LaVO4 (P21/c), P substituting for V, 12.5% P / DFT-HSE06 / lattice parameter along the a axis: 6.686 angstrom / b lattice parameter: 7.262 angstrom / c-axis lattice parameter: 8.380 angstrom / mean distance between the dopant and its 4 nearest neighbours: 1.542 angstrom / volume change per atom: -0.861 %
MgSc5Se6 (C2/m), (010)-oriented surface, 17.2 Å slab / DFT-HSE06 / mean density of states in a window of roughly ±0.2 eV centred on E_F: 0.434 states/eV per atom